First-principles data

| Compound | Space group | Theory | Calculated band gap E<sub>g</sub> [eV] |
|---|---|---|---|
| Pt-Pd-Ag-Zn compound PtPdAgZn | Pmmm | hybrid DFT (HSE06) | 0.00 |
| MgZn2CdTe2Se2 | Pm | evGW0@r²SCAN | 1.86 |
| HfGe3O8 | Pm | hybrid DFT (HSE06) | 4.87 |
| Hf-Ti-Ga compound HfTi<sub>3</sub>Ga<sub>2</sub> | P-3m1 | hybrid DFT (HSE06) | 0.00 |